DFT results

Crystal	Case	Theory	Remark	Result
α-cristobalite SiO2(101) surface with 4.9 single silanol groups per nm²	band of the Si-O stretch of O bonded to Hf and Si (mixed with the symmetric Hf-O stretch of O bonded to Hf and Si; the higher in wavenumber of 2 such; one mode per cell) at the reacting site after the step Hf-O-H* + SiCl4 → Hf-O-SiCl3* + HCl (earlier: HfCl4 binds at O-H and loses Cl as HCl, then H2O replaces the grafted group's Cl with OH, releasing HCl (three times)), slab model with a cell area of 1.6 nm²	PBEsol	such values missed their lab check in r2SCAN+rVV10; the product may have lower forms	harmonic wavenumber 1064 cm-1
Al2O3/cation-terminated In0.5Ga0.5As(001)	O vacancy (charge +2; 4.5 Å into the amorphous Al2O3 from the interface; nearest its centre are O at 1.6 Å, Al at 2.1 Å and Al at 2.2 Å) in a stack	PBEsol on HSE06 geometries	atoms' shifts narrowly missed their lab check; one small model of the interface; the alloy is an ordered stand-in	initial-state O 1s binding-energy shift caused by the defect (one atom 1.6 Å from the defect's centre) 0.65 eV; initial-state Al 2p binding-energy shift caused by the defect (one atom 2.1 Å from the defect's centre) 0.42 eV; initial-state Al 2p binding-energy shift caused by the defect (one atom 2.2 Å from the defect's centre) 1.09 eV; initial-state O 1s binding-energy shift caused by the defect (one atom 2.5 Å from the defect's centre) 1.47 eV; initial-state O 1s binding-energy shift caused by the defect (one atom 2.6 Å from the defect's centre, the lower in value of 2 sorts there) 0.88 eV; initial-state O 1s binding-energy shift caused by the defect (one atom 2.6 Å from the defect's centre, the higher in value of 2 sorts there) 1.17 eV